DFT results

r²SCAN+rVV10 gives a surface Mo atom (bonded to 10 Mo, and to 2 C of the adsorbate; 0.1 Å above the adsorbate-free surface's top heavy atom; one of 4 alike) beside reacted Hf(MeCp)2Me(OMe) (rearranged) on Mo(110) (clean surface) (adsorption density 0.65 nm⁻²) (remark: other products may be lower) a shortest Mo–Mo bond length of 2.70 Å, a longest Mo-Mo bond distance of 3.18 Å, a shortest Mo–C bond length to the adsorbate of 2.31 Å and a max. Mo-C bond length (substrate-adsorbate) of 2.48 Å.